First-principles data

formula  symmetry  case  theory  remark  result
O₄TiZr  #29  -  HSE  -  atomic volume 11 Å^3/atom
ZnSb2  P41212  temperature: 300  r²SCAN  -  largest principal value of the r2SCAN BTE lattice thermal conductivity tensor at 300 K 7.08 W/m-K; isotope-pure κ_ph at T = 300 K, averaged over directions (BTE, r2SCAN) 6.52 W/m-K; r2SCAN BTE 4ph share of heat-carrying phonon scattering at T = 300 K 8.4 %; phonon mean free path at which the normalized cumulative κ_L reaches 0.5 (BTE with r2SCAN, T = 300 K) 183.2 nm; lattice contribution to the thermal conductivity along a at 300 K (Boltzmann transport, r2SCAN functional) 7.08 W/m-K; BTE-calculated b-direction phonon thermal conductivity κ_ph at 300 K in r2SCAN 7.08 W/m-K
BF₃  #167  -  HSE06+D3  -  calculated band-gap energy 10.5 eV
HfAl2Si  I4/mmm  (101) surface  r²SCAN  -  surface formation energy 1.5 J/m²
Nb₈Zr(101̄1) surface  #162  -  r²SCAN  -  work function φ 4.0 eV
Ba₄Bi₂CdO₁₂Zn  #166  -  r2SCAN+rVV10  -  formation energy from the elements -1.9 eV atom⁻¹
Ga₇InN₈(0 0 1) surface  #8  -  r²SCAN  -  surface formation energy 1.7 J/m²
AlTi(BO3)2  R-3  -  r2SCAN+U, at 300 K with vibrations  -  r2SCAN+U volume at 300 K including vibrational effects 8.78 Å^3/atom
Al₉C₁₀Mg₅Y(1 0 1) surface  #8  -  r²SCAN  may be polar  surface formation energy 2.0 J/m²
Ca₂O₉Sr₆Y(21̄1̄6) surface  #148  -  r2SCAN+rVV10  -  work function φ 3.0 eV
As₂Ge₅Zn  #115  temperature: 150  r²SCAN  -  r2SCAN BTE 4ph share of heat-carrying phonon scattering at T = 150 K 4.0 %; phonon mean free path at which the normalized cumulative κ_L reaches 0.5 (BTE with r2SCAN, T = 150 K) 619.0 nm
Be₇O₈Zn  #156  -  r²SCAN  -  formation energy from the elements -2.7 eV atom⁻¹
Bi₂Te₃  #70  -  HSE  -  magnetization M 0.0 Bohr magnetons per atom
Mg2CuAgSb2  I-4c2  -  r²SCAN  -  atomic volume 21 Å^3/atom
B₄OsRe  #187  -  r²SCAN  -  ρ 12.87 g/cm³; decomposition energy ΔE_d (compound minus competing phases) -24 meV per atom; cohesive energy E_c 7.05 eV atom⁻¹; Fermi-level density of states 0.13 per eV per atom
FeK₃O₄  #19  -  r2SCAN+U  -  maximum atomic magnetic moment μ_max 2.33 Bohr magnetons; μ_0M_s 0.26 T; energy change from FM to the most stable non-FM ordering 2 meV per magnetic atom
Ga₂Nb₃  #127  -  GGA-PBEsol  -  intrinsic resistivity at 300 K 17 μΩ·cm
O₄VW  #109  -  r2SCAN+U  -  atomic volume 11 Å^3/atom
rhombohedral NdOF  R-3m  -  HSE  4f levels left out  calculated smallest direct band-gap energy E_g,dir 6.04 eV
La₂MgO₈Sr₂  #15  -  r²SCAN  -  formation energy from the elements -2.8 eV atom⁻¹
NF3  P213  (100) surface  r2SCAN+rVV10  -  surface formation energy 0.1 J/m²
AcZrNbO6  Pna21  -  PBE0  -  ε(0) 39
AlDyO₃  #194  -  HSE  4f levels left out  calculated band-gap energy 5.3 eV
Y2Fe15Ga2  R-3m  -  r²SCAN  -  ρ 7.20 g/cm³; decomposition energy ΔE_d (compound minus competing phases) 140 meV per atom; cohesive energy E_c 4.44 eV atom⁻¹; Fermi-level density of states 0.59 per eV per atom